{"compound": "GaAlCuS3Br", "space_group": "#8", "system": "applied [001]–[010] shear of +4.5%", "method": "r²SCAN", "⟨d_NN⟩ [angstrom]": 2.263, "minimum distance from Al to its nearest neighbors [angstrom]": 2.254, "maximum first-shell Al–neighbour separation r_max [angstrom]": 2.300}
{"compound": "CaSr5GeO8", "space_group": "#71", "method": "vdW-DF", "remark": "doubtful: it includes the strain energy of another functional's geometry", "E_f [eV per atom]": -2.9}
{"compound": "RbICl2", "space_group": "P63/mmc", "method": "HSE06", "electron effective mass [m₀]": 0.97}
{"compound": "HfZrO4", "space_group": "Cmmm", "method": "r²SCAN", "lowest zone-center optical phonon frequency (negative if imaginary) [1/cm]": 113.8, "directionally averaged lattice thermal conductivity κ_L at 300 K [W/m-K]": 20.98, "orientation-averaged phonon thermal conductivity at 300 K for isotopically pure material [W/m-K]": 21.19}